Computed values

compound, symmetry, measured, theory, εs
magnesium cadmium zinc oxide (Mg2CdZnO4), "I-42m, no. 121", -, DFT-r2SCAN, 7.4
CClLa2N3, "Cmmm, no. 65", -, DFT-r2SCAN, 16.3
CoFeF5, Immm, -, r2SCAN+U and HSE06, 11.4
MgZn4O5, P3m1, -, DFT-r2SCAN, 8.3
potassium copper niobium sulfide (KCu2NbS4), "Ama2, no. 40", -, DFT-r2SCAN, 10.3
barium lanthanum sulfide (BaLa2S4), "Pnma, no. 62", -, r2SCAN and r2SCAN+rVV10, 15.8
GeMoO6V, "Pc, no. 7", -, r2SCAN+U and HSE06, 25.1
bismuth titanium vanadium oxide (Bi6TiV2O16), "C2, no. 5", -, DFT-r2SCAN, 40.3
barium strontium molybdenum oxide (Ba2SrMoO6), "C2/m, no. 12", -, DFT-r2SCAN, 29.0
lead telluride (Pb2Te3), "C2/c, no. 15", -, r2SCAN and r2SCAN+rVV10, 77.4
calcium iron fluoride (CaFeF6), "P-1, no. 2", -, r2SCAN+U and HSE06, 6.8
S2Se2Sn3, "C2/m, no. 12", -, r2SCAN and r2SCAN+rVV10, 16.6
SnH5C2PO3, "Cc, no. 9", -, r2SCAN and r2SCAN+rVV10, 5.8
magnesium cadmium zinc sulfide (MgCdZn2S4), "I-42m, no. 121", -, DFT-r2SCAN, 8.1
Bi2S3 (bismuth trisulfide), "R-3m, no. 166", Bi2S3 (Pnma): static permittivity = 100 (single crystal), r2SCAN and r2SCAN+rVV10, 54.3
forsterite (Mg2SiO4), Pnma, "static permittivity = 6.2 (forsterite, at 1 MHz)", DFT-r2SCAN, 6.9